{"compound": "gas-phase proton-transfer reaction GaF3 + H2O2 → Ga(OOH)F2 + HF", "method": "ωB97X-D3(BJ)", "Ga-F distance (reacting bond in the first reactant) [Å]": 1.73, "Ga-F Mayer bond order (reacting bond in the first reactant)": 1.06, "Hirshfeld charge on the Ga in the first reactant [e]": 0.83, "H-O distance (reacting bond in the second reactant) [Å]": 0.97, "H-O Mayer bond order (reacting bond in the second reactant)": 0.98}